First-principles data

According to vdW-DF3-opt1, Br incorporated on the Se sublattice (site 1 of 3) in La₈As₃Se₅ in R-3m (site fraction 1/10) (remark: doubtful: it includes the strain energy of another functional's geometry) has an energy of substitution of 0.83 eV.
According to PBEsol, Hg incorporated on the Ga sublattice in digallium pentatelluride (Ga₂Te₅) in I4/m (site fraction 1/16) has an energy of substitution of 1.10 eV.
At the r2SCAN+rVV10 level, Nb incorporated on the Os sublattice in OsClBr₃ in Cc (site fraction 1/6) shows an energy of substitution of -4.56 eV.
According to PET-OMat-S (machine-learned potential), Pb incorporated on the Sc sublattice (site 3 of 3) in monoclinic scandia (site fraction 1/12) has an energy of substitution of 7.79 eV.
According to PBEsol, Mg substituting for Mn (site 2 of 4) in Mn13Si3 in Pm-3m (1 in 26) (remark: doubtful) has an energy of substitution of 1.47 eV.
At the PBEsol level, Zr substituting for Ti in Ti3Ir2Sn3 in P-62m (1 in 9) shows an energy of substitution of -0.11 eV.
At the HSE06 level, Zr substituting for V in CV2 in P-3m1 (1 in 18) (remark: doubtful: it includes the strain energy of another functional's geometry) shows an energy of substitution of 1.23 eV.
According to HSE06, Sb substituting for S (4-fold site) in MgTa2S4 in Imm2 (1 in 20) has an energy of substitution of 3.28 eV.
According to HSE06, Ru incorporated on the Sn sublattice in ilmenite cadmium metastannate in R-3 (site fraction 1/8) (remark: doubtful: it includes the strain energy of another functional's geometry) has an energy of substitution of 2.29 eV.
At the r2SCAN-L level, Mg substituting for Mn in θ-MnN in I4/mmm (1 in 16) (remark: doubtful: it includes the strain energy of another functional's geometry) shows an energy of substitution of -1.29 eV.
At the PET-MAD-S 1.6 (machine-learned potential) level, Hf incorporated on the Ca sublattice in Ca₂Ni₃GaSi₄ in P-4m2 (site fraction 1/8) shows an energy of substitution of -0.19 eV.
According to HSE06, Cd incorporated on the Zn sublattice (site 1 of 3) in HgZn₂O₃ in Fdd2 (site fraction 1/8) (remark: doubtful: it includes the strain energy of another functional's geometry) has an energy of substitution of 0.96 eV.
According to PET-OMat-S (machine-learned potential), Mn incorporated on the Ti sublattice in TiRh₂Sn in I4/mmm (site fraction 1/8) has an energy of substitution of 1.09 eV.
At the r2SCAN+rVV10 level, F substituting for N (next to 6 Mo) in NbMo2CrN4 in P3m1 (1 in 16) shows an energy of substitution of 0.98 eV.
At the HSE06 level, Sb incorporated on the P sublattice (next to 1 Al, 2 Ga and 1 In) in InGa₄Al₃P₈ in P-42m (site fraction 1/16) (remark: doubtful: it includes the strain energy of another functional's geometry) shows an energy of substitution of 1.11 eV.
At the r2SCAN level, Fe incorporated on the Rh sublattice in Rh₆B₂Sn₃Bi₂ in P-62m (site fraction 1/12) shows an energy of substitution of 1.70 eV.
At the PET-OMat-S (machine-learned potential) level, Fe incorporated on the Co sublattice (site 2 of 3) in La₂Co₅B₄ in Fmmm (site fraction 1/15) shows an energy of substitution of 0.12 eV.
At the HSE06 level, Al incorporated on the Mg sublattice in MgHg₂Zn₂Te₅ in I-4m2 (site fraction 1/5) (remark: doubtful: it includes the strain energy of another functional's geometry) shows an energy of substitution of 1.91 eV.
At the PET-MAD-S 1.6 (machine-learned potential) level, Pt incorporated on the Rh sublattice in Nb₅Ir₄Rh in P4/mmm (site fraction 1/4) shows an energy of substitution of -0.61 eV.
At the MACE-MPA-0 (machine-learned potential) level, Mo incorporated on the Cr sublattice in C15 TaCr₂ (site fraction 1/16) shows an energy of substitution of 0.31 eV.
According to SevenNet-l3i5 (machine-learned potential), Y incorporated on the Hf sublattice in HfNb₃O₆ in R-3 (site fraction 1/4) has an energy of substitution of 0.16 eV.
According to HSE06+D3(BJ), Ru incorporated on the W sublattice in tungstenite (tungsten disulphide) in P6₃/mmc (site fraction 1/8) (remark: doubtful: it includes the strain energy of another functional's geometry) has an energy of substitution of 3.13 eV.
According to PET-OMat-S (machine-learned potential), Co incorporated on the Nb sublattice in Nb₃Se₄ in P6₃/m (site fraction 1/12) has an energy of substitution of 1.84 eV.
At the r2SCAN level, Ni incorporated on the Pd sublattice (site 3 of 3) in Sr₂Pd₄Sn₃As in P-4m2 (site fraction 1/16) shows an energy of substitution of 0.63 eV.